First-principles data

Crystal, Symmetry, Case, Method, Remark, Result
LuAu2, P6/mmm, +2.4% uniaxial deformation along [0001], DFT (r2SCAN), doubtful, energy relative to the unstrained structure 3.936 meV atom⁻¹
C6H4Br2O2Te, Pc, same cell size and shape as C6H4Br2O2Se, r2SCAN+rVV10, -, calculated E_g^dir 2.423 eV